indium, thin (100)-oriented layer, approximately 8 Å thick, with Sn on the outermost In sites | DFT-PBEsol (remark: doubtful) | electronic density of states near the Fermi level (within about 0.2 eV) 0.483 states/eV per atom
vanadium disilicide, thin (0001)-oriented layer, approximately 11 Å thick, with Mo on the outermost V sites | DFT-PBE (remark: doubtful) | calculated energy gap 0.00 eV
Ga₂S₂Se (space group Imm2, No. 44), (100) surface, t_film = 7.5 Å | DFT-PBE | surface energy per unit area 0.30 J/m²
NiPtGeSi (space group Pmn2₁, No. 31) | DFT-PBEsol | electronic density of states near the Fermi level (within about 0.2 eV) 0.302 states/eV per atom
RbKRe4As4 (space group C2/m), (010) surface, 7.9 Å film | DFT-PBEsol | electronic density of states near the Fermi level (within about 0.2 eV) 0.723 states/eV per atom
TiRhCl₆ (space group C2, No. 5), 2D sheet, layer count 2 | PBE+D3(BJ) | CBM depth below vacuum 5.26 eV
Hf2CN (space group P2/m) | DFT-PBEsol | electronic density of states near the Fermi level (within about 0.4 eV) 0.226 states/eV per atom
ZrTiO4 (space group P2/c), (001) surface, 7.7 Å film | rigid-ion Morse (force field) | surface energy per unit area 1.44 J/m²
ZnCd₃S₃Se (space group Amm2, No. 38) | DFT-r2SCAN | effective mass of electrons 0.14 m0
LaHg2 (space group P6/mmm), under -1% of biaxial strain in the (0001) plane | DFT-PBEsol | unit-cell edge length a 4.946 angstrom | lattice parameter c 3.564 angstrom; vs lab value: unstrained LaHg2 (AlB2 type, P6/mmm): a = 4.948, c = 3.633 Å (structure type tentative, X-ray diffraction)
iron platinum (space group R3̄m, No. 166), (112̄0) surface, t_film = 4.0 Å | DFT-PBEsol | work function φ 4.91 eV
YAgW₂O₈ (space group C2/m, No. 12) | DFT-PBEsol | average distance d_avg from Y to the 8 nearest atoms 2.348 angstrom
EuCd₂As₂ (space group P3̄m1, No. 164) | DFT-r2SCAN | largest on-site spin moment 6.834 μ_B
Ti4MoN5 (space group C2/m), S substituting for N (next to 2 Mo and 4 Ti), 1 in 15 | DFT-PBEsol | electronic density of states near the Fermi level (within about 0.4 eV) 0.417 states/eV per atom
dicobalt boride (space group I4/mcm, No. 140), substitutional Pd impurity at the Co site (Pd_Co), 25% Pd-doped | PW91 | electronic density of states near the Fermi level (within about 0.4 eV) 1.042 states/eV per atom | spin polarisation in the vicinity of the Fermi level -50.85 % | net magnetic moment of the simulation cell (spin only) 2.857 μ_B | largest on-site spin moment 0.975 μ_B
bismuth(III) telluride (space group R3̄m, No. 166), 2D sheet, 1-layer-thick film | PBEsol0 | calculated minimum direct band gap 2.435 eV; vs lab value: bulk Bi2Te3 (R-3m): smallest direct gap 0.18 eV
rock-salt SrSe (space group Fm-3m), As substituting for Se, 1 in 16 | vdW-DF-C09 (remark: doubtful: it includes the strain energy of another functional's geometry) | substitutional energy 3.14 eV
Al₅InGa₂Se₈, 2D sheet | DFT-PBE | nearest-neighbor distance averaged over all atoms 2.469 angstrom | vertical height h between the lowest and highest atoms 5.023 angstrom | unit-cell edge length a 7.642 angstrom | b lattice parameter 13.24 angstrom | average distance d_avg from In to the 4 nearest atoms 2.675 angstrom | average distance d_avg from Al to the 4 nearest atoms 2.493 angstrom
TaVO₅ (space group Pmm2, No. 25) | PBE0 | calculated largest eigenvalue gap in the neighborhood of the Fermi level 2.985 eV | calculated E_gap (HOMO-LUMO) 2.985 eV
MoW2N3 (space group P31c), V substituting for W (site 1 of 2), 1 in 12 | DFT-r2SCAN | electronic density of states near the Fermi level (within about 0.4 eV) 0.524 states/eV per atom
IrPd₂Ni₅Si₈ (space group Pm, No. 6) | DFT-PBE | unit-cell edge length a 5.324 angstrom | b lattice parameter 3.402 angstrom | lattice parameter c 11.73 angstrom | β (conventional cell) 90.27 deg
WSeTe (space group P3̄m1, No. 164), 2D sheet, layer count 2 | HSE06@PBE | calculated minimum direct band gap 1.916 eV
LaBiOSe₂ (space group P4/nmm, No. 129), (100) surface, t_film = 8.2 Å | DFT-PBEsol | ionization energy 4.96 eV
HfTiSi₄ (space group Amm2, No. 38), neutral Si vacancy (V_Si) (site 3 of 4), cell size N_atoms = 30 | DFT-r2SCAN | electronic density of states near the Fermi level (within about 0.4 eV) 0.272 states/eV per atom